DFT results

We ran DFT-PBEsol on WCo2Ni2Si7 [R3m] (-1% biaxial strain in the (0001) plane) and found that its DOS within ~0.4 eV of EF is 0.324 states/eV per atom, its strain-induced change in total energy is 2.812 meV/atom and its mean biaxial stress (tension positive) is -3.380 GPa.